Computed values

compound  case  theory  remark  result
MnP-type NiSi(010) under a thin melt-quenched SiOCH layer  layer of 50 atoms per nm², mean of 2 samples, 114 Å² surface cell  LAK + Boltzmann transport  the same calculation in r2SCAN missed its lab check on pure metals; a learned potential made the layer  complement of the specularity parameter, 1 - p (0 for specular scattering) 0.846; resistivity size-effect coefficient per surface, Δρ × t, thick-film limit, average over current directions 18.40 μΩ cm nm; thickness-normalized surface resistivity contribution, Δρ·t per surface, thick film, [100] current direction 14.35 μΩ cm nm; thickness-normalized surface resistivity contribution, Δρ·t per surface, thick film, [001] current direction 22.46 μΩ cm nm
CoCp2 adsorbed on TiN(111), with a full layer of O in the places of the next N, and H on one O in three  associative (non-dissociative) adsorption at 1.08 nm⁻²  r2SCAN+rVV10  not checked against measurements; an idealized termination  ΔE_ads (negative means binding) -0.92 eV